{"compound": "[Co(CH₄N₂S)(H₂O)₅]²⁺(aq)", "system": "octahedral, quartet, ligand bound by 1 S; ligand, in any protonation state: thiourea", "method": "ωB97M-V/SMD//B3LYP-D4 with no outer waters", "Wiberg bond order from Co to the ligand's S": 0.31, "lowest Wiberg bond order from Co to water": 0.14, "highest Wiberg bond order from Co to water": 0.16}